{"compound": "gallium aluminum oxide (GaAlO3)", "space_group": "No. 161", "system": "using the LuAlO3 cell parameters", "method": "DFT-PBE", "mean distance to the nearest neighbour [Å]": 1.981, "mean distance from the Ga site to its 6 nearest neighbours [Å]": 2.096}
{"compound": "WRuIrCo", "space_group": "Pmmm", "system": "+1.5% uniaxial strain along [100], other dimensions held", "method": "DFT-PBEsol", "mean distance to the nearest neighbour [Å]": 2.652, "shortest distance from Ir to its first shell of neighbours [Å]": 2.652, "longest distance from Ir to its first shell of neighbours [Å]": 2.681}
{"compound": "YGe2SbTe5", "space_group": "No. 156", "system": "using the ScGe2SbTe5 cell parameters", "method": "rev-vdW-DF2", "mean distance to the nearest neighbour [Å]": 2.952, "mean distance from the Y site to its 6 nearest neighbours [Å]": 3.047}
{"compound": "C15 Al2Sc", "space_group": "No. 227", "system": "+1.5% uniaxial deformation along [111], cell otherwise fixed", "method": "DFT-PBEsol", "mean distance to the nearest neighbour [Å]": 2.819, "shortest distance from Sc to its first shell of neighbours [Å]": 3.123, "longest distance from Sc to its first shell of neighbours [Å]": 3.299}
{"compound": "potassium copper chromium nitride (KCuCrN2)", "space_group": "No. 115", "system": "using the KCuWN2 cell parameters", "method": "DFT-PBEsol", "mean distance to the nearest neighbour [Å]": 2.189, "mean distance from the Cr site to its 4 nearest neighbours [Å]": 2.012}
{"compound": "tantalum oxide (Ta2O5)", "space_group": "No. 65", "system": "+4.5% shear, axes [010] and [100]", "method": "DFT (LDA)", "mean distance to the nearest neighbour [Å]": 1.921, "shortest distance from O to its first shell of neighbours [Å]": 1.895, "longest distance from O to its first shell of neighbours [Å]": 2.174}
{"compound": "ZnInAlO4", "space_group": "Imma", "system": "-4.5% uniaxial strain along [010], other dimensions held", "method": "DFT-r2SCAN", "mean distance to the nearest neighbour [Å]": 1.946, "shortest distance from O to its first shell of neighbours [Å]": 1.885, "longest distance from O to its first shell of neighbours [Å]": 2.139}
{"compound": "Ti2CN", "space_group": "R-3m", "system": "on the lattice of Hf2CN", "method": "DFT-PBE", "mean distance to the nearest neighbour [Å]": 2.295, "mean distance from the Ti site to its 6 nearest neighbours [Å]": 2.304}
{"compound": "GeSe", "system": "2D sheet, isotropic in-plane strain of +1%", "method": "DFT-PBEsol", "mean distance to the nearest neighbour [Å]": 2.501, "height between the outermost atoms [Å]": 2.630, "shortest distance from Se to its first shell of neighbours [Å]": 2.501, "longest distance from Se to its first shell of neighbours [Å]": 3.047}
{"compound": "silver indium chromium oxide (AgInCr2O8)", "space_group": "No. 82", "system": "+1.6% biaxial strain in (001), no Poisson relaxation", "method": "DFT-PBE", "remark": "doubtful", "mean distance to the nearest neighbour [Å]": 1.800, "shortest distance from Ag to its first shell of neighbours [Å]": 2.476, "longest distance from Ag to its first shell of neighbours [Å]": 2.539}
{"compound": "scandium indium gallium oxide (Sc2InGaO6)", "space_group": "No. 146", "system": "-2.25% biaxial strain in (0001), no Poisson relaxation", "method": "DFT-PBEsol", "mean distance to the nearest neighbour [Å]": 1.985, "shortest distance from In to its first shell of neighbours [Å]": 2.078, "longest distance from In to its first shell of neighbours [Å]": 2.237}
{"compound": "NiAg intermetallic", "space_group": "No. 166", "system": "+3% biaxial strain in (11-20), no Poisson relaxation", "method": "DFT-PBE", "mean distance to the nearest neighbour [Å]": 2.741, "shortest distance from Ag to its first shell of neighbours [Å]": 2.741, "longest distance from Ag to its first shell of neighbours [Å]": 2.802}
{"compound": "Fe5Pt3Ni4", "space_group": "Pm", "system": "+2.4% biaxial strain in the (001) plane, other dimensions held", "method": "DFT-PBEsol", "mean distance to the nearest neighbour [Å]": 2.560, "shortest distance from Fe to its first shell of neighbours [Å]": 2.508, "longest distance from Fe to its first shell of neighbours [Å]": 2.746}
{"compound": "calcium strontium titanium oxide (CaSrTi2O6)", "space_group": "No. 25", "system": "using the CaSrHf2O6 cell parameters", "method": "DFT-PBE", "mean distance to the nearest neighbour [Å]": 2.037, "mean distance from the Ti site to its 6 nearest neighbours [Å]": 2.093}
{"compound": "RuCoIr2Si8", "space_group": "P2/m", "system": "on the lattice of RuCoNi2Si8", "method": "DFT (LDA)", "mean distance to the nearest neighbour [Å]": 2.262, "mean distance from the Ir site to its 8 nearest neighbours [Å]": 2.372}
{"compound": "cobalt chloride (CoCl2)", "system": "2D sheet, uniaxial strain of +1.5% parallel to the shortest primitive vector", "method": "DFT-PBEsol", "mean distance to the nearest neighbour [Å]": 2.374, "height between the outermost atoms [Å]": 2.665, "shortest distance from Co to its first shell of neighbours [Å]": 2.374, "longest distance from Co to its first shell of neighbours [Å]": 2.390, "transverse strain in the plane [%]": -1.427}
{"compound": "ScTeCl", "system": "2D sheet", "method": "DFT-PBE", "mean distance to the nearest neighbour [Å]": 2.459, "height between the outermost atoms [Å]": 5.975, "lattice constant a [Å]": 4.498, "lattice constant b [Å]": 6.344, "mean distance from the Sc site to its first shell of neighbours [Å]": 2.266}
{"compound": "lithium zinc phosphide (LiZnP)", "space_group": "No. 216", "system": "+1% uniaxial deformation along [001], cell otherwise fixed", "method": "DFT-PBEsol", "mean distance to the nearest neighbour [Å]": 2.460, "shortest distance from Zn to its first shell of neighbours [Å]": 2.460, "longest distance from Zn to its first shell of neighbours [Å]": 2.460}
{"compound": "Sc2In2AlN5", "space_group": "R3m", "system": "-2.25% uniaxial strain along [0001], other dimensions held", "method": "DFT-PBEsol", "mean distance to the nearest neighbour [Å]": 2.198, "shortest distance from In to its first shell of neighbours [Å]": 2.263, "longest distance from In to its first shell of neighbours [Å]": 2.300}
{"compound": "Sn3GeO4", "space_group": "No. 8", "system": "+2% uniaxial deformation along [001], cell otherwise fixed", "method": "rev-vdW-DF2", "mean distance to the nearest neighbour [Å]": 2.148, "shortest distance from O to its first shell of neighbours [Å]": 2.007, "longest distance from O to its first shell of neighbours [Å]": 2.281}
{"compound": "magnesium cadmium zinc telluride (MgCd2ZnTe4)", "space_group": "No. 8", "system": "+2% biaxial strain in (001), no Poisson relaxation", "method": "DFT-PBE", "mean distance to the nearest neighbour [Å]": 2.802, "shortest distance from Cd to its first shell of neighbours [Å]": 2.869, "longest distance from Cd to its first shell of neighbours [Å]": 2.908}
{"compound": "tungsten molybdenum silicide (WMoSi4)", "space_group": "No. 12", "system": "+3% uniaxial deformation along [001], cell otherwise fixed", "method": "DFT-PBEsol", "mean distance to the nearest neighbour [Å]": 2.593, "shortest distance from Mo to its first shell of neighbours [Å]": 2.621, "longest distance from Mo to its first shell of neighbours [Å]": 2.632}
{"compound": "molybdenum tin sulfide (Mo6SnS8)", "space_group": "No. 148", "system": "+1.6% biaxial strain in (10-10), no Poisson relaxation", "method": "DFT-PBEsol", "mean distance to the nearest neighbour [Å]": 2.431, "shortest distance from Mo to its first shell of neighbours [Å]": 2.383, "longest distance from Mo to its first shell of neighbours [Å]": 2.757}
{"compound": "Al4Te2SeS", "system": "sheet", "method": "DFT-PBE", "mean distance to the nearest neighbour [Å]": 2.520, "height between the outermost atoms [Å]": 5.067, "lattice constant a [Å]": 3.904, "lattice constant b [Å]": 6.750, "mean distance from the Al site to its 4 nearest neighbours [Å]": 2.561}